Formula & Case & Theory & Remark & Result \\
\hline
amorphous In-Ga-Zn-O (In:Ga:Zn = 4:1:1) & O atom (bonded to 3 In and 1 Zn; 2.86 Å from the defect) at interstitial H (charge -1; as H on metal; nearest metals In at 1.9 Å, In at 2.1 Å, In at 2.9 Å, In at 3.0 Å and Zn at 3.4 Å) & HSE06 on r2SCAN geometries & such values missed their lab check; a learned potential made the glass; usually not the lowest form at this charge & quadrupole coupling C_Q of ¹⁷O 2.64 MHz \\
amorphous In-Ga-Zn-O (In:Ga:Zn = 5:1:6) & O atom (bonded to 1 In, 1 Ga and 2 Zn; 3.08 Å from the defect) at interstitial H (charge +1; as a hydroxyl; nearest metals Zn at 2.6 Å, Zn at 2.6 Å, In at 2.6 Å, Zn at 2.8 Å and Zn at 2.8 Å) & r2SCAN & such values missed their lab check; a learned potential made the glass; includes a lasting rearrangement of the glass & quadrupole coupling C_Q of ¹⁷O -2.35 MHz; field-gradient asymmetry η 0.76 \\
amorphous In-Ga-Zn-O (In:Ga:Zn = 4:2:3) & O atom (bonded to 2 Ga and 1 Zn; to 1 In, 2 Ga and 1 Zn without the defect; 3.84 Å from the defect) at an O vacancy (charge +2; the missing O was bonded to 2 In, 1 Ga and 1 Zn; nearest metals Zn at 2.0 Å, In at 2.3 Å, In at 2.4 Å, Ga at 2.5 Å and Ga at 2.7 Å) & HSE06 on r2SCAN geometries & such values missed their lab check; a learned potential made the glass; the sign means little, as η is near 1 & quadrupole coupling C_Q of ¹⁷O 3.46 MHz \\
amorphous In-Ga-Zn-O (In:Ga:Zn = 1:4:1) & O atom (bonded to 3 Ga; to 1 In and 3 Ga without the defect; 3.28 Å from the defect) at an O vacancy (charge +2; the missing O was bonded to 1 In and 2 Ga; nearest metals Ga at 2.4 Å, In at 2.5 Å, Ga at 2.9 Å, Ga at 2.9 Å and Ga at 3.3 Å) & r2SCAN & such values missed their lab check; a learned potential made the glass & quadrupole coupling C_Q of ¹⁷O -3.22 MHz; field-gradient asymmetry η 0.72 \\
amorphous InGaZnO4 of low density (5.24 g/cm³) & O atom (bonded to 2 In, 1 Ga and 1 Zn; 2.67 Å from the defect) at an O vacancy holding one H (charge -1; as H on metal; the missing O was bonded to 1 In, 1 Ga and 1 Zn; nearest metals Ga at 1.8 Å, Zn at 2.1 Å, In at 2.3 Å, Zn at 2.9 Å and Zn at 3.2 Å) & LAK on r2SCAN geometries & such values missed their lab check; a learned potential made the glass; it may ionize in a larger cell; metals trap two of the electrons, and in HSE06 such forms are almost never as stable as charge +1 & quadrupole coupling C_Q of ¹⁷O 3.72 MHz \\
amorphous In-Ga-Zn-O (In:Ga:Zn = 3:1:2) & O atom (bonded to 1 In and 3 Zn at 1.96 to 2.07 Å), pristine, quenched model 5 & r2SCAN & such values missed their lab check; a learned potential made the glass & quadrupole coupling C_Q of ¹⁷O -3.11 MHz; field-gradient asymmetry η 0.83 \\
amorphous indium zinc oxide with an atomic In:Zn ratio of 1:3 & O atom (neighbours Zn at 1.86 Å (which has 4 O), Zn at 1.91 Å (4 O), Zn at 1.98 Å (4 O); 3.08 Å from the defect) at an O vacancy holding one H (charge +1; as H on metal; the missing O was bonded to 1 In and 3 Zn; nearest metals Zn at 1.9 Å, In at 2.1 Å, Zn at 2.3 Å, Zn at 2.8 Å and Zn at 3.2 Å) & HSE06 on r2SCAN geometries & such values missed their lab check; a learned potential made the glass & quadrupole coupling C_Q of ¹⁷O -4.15 MHz; field-gradient asymmetry η 0.80 \\
In$_2$O$_3$ with an amorphous structure & O atom (bonded to 3 In at 2.09 to 2.13 Å), pristine, quenched model 2 & r2SCAN with semicore states & such values missed their lab check; a learned potential made the glass & quadrupole coupling C_Q of ¹⁷O 4.63 MHz \\
amorphous In-Ga-Zn-O (In:Ga:Zn = 10:1:1) & O atom (neighbours Ga at 1.88 Å (which has 4 O), In at 2.19 Å (6 O), In at 2.21 Å (5 O), In at 2.43 Å (5 O); 3.59 Å from the defect) at interstitial H (charge -1; as H on metal; nearest metals In at 1.9 Å, In at 2.2 Å, In at 2.5 Å, In at 3.4 Å and In at 3.6 Å) & HSE06 on r2SCAN geometries & such values missed their lab check; a learned potential made the glass; usually not the lowest form at this charge; includes a lasting rearrangement of the glass & quadrupole coupling C_Q of ¹⁷O -3.45 MHz; field-gradient asymmetry η 0.58 \\
amorphous In-Ga-Zn-O (In:Ga:Zn = 2:1:1) & O atom (bonded to 1 In, 1 Ga and 1 Zn; 3.49 Å from the defect) at interstitial H (charge -1; as a hydroxyl; nearest metals Ga at 2.3 Å, Ga at 2.4 Å, Zn at 2.6 Å, Zn at 2.6 Å and Zn at 2.6 Å) & r2SCAN & such values missed their lab check; a learned potential made the glass; it may ionize in a larger cell; metals trap two of the electrons, and in HSE06 such forms are almost never as stable as charge +1 & quadrupole coupling C_Q of ¹⁷O 4.48 MHz; field-gradient asymmetry η 0.26 \\
amorphous gallium zinc oxide with an atomic Ga:Zn ratio of 1:2 & O atom (bonded to 3 Zn; to 1 Ga and 2 Zn without the defect; 2.63 Å from the defect) at an O vacancy (charge 0; the missing O was bonded to 2 Ga and 2 Zn; nearest metals Ga at 1.6 Å, Ga at 1.7 Å, Zn at 2.6 Å, Zn at 2.8 Å and Zn at 3.3 Å) & LAK on r2SCAN geometries & such values missed their lab check; a learned potential made the glass; includes a lasting rearrangement of the glass & quadrupole coupling C_Q of ¹⁷O 4.89 MHz \\
amorphous indium gallium oxide with an atomic In:Ga ratio of 3:1 & O atom (bonded to 2 In and 1 Ga; 3.64 Å from the defect) at interstitial H (charge -1; as H on metal; nearest metals In at 1.9 Å, In at 2.0 Å, In at 3.2 Å, In at 3.4 Å and In at 3.5 Å) & LAK on r2SCAN geometries & such values missed their lab check; a learned potential made the glass; usually not the lowest form at this charge & quadrupole coupling C_Q of ¹⁷O 5.05 MHz \\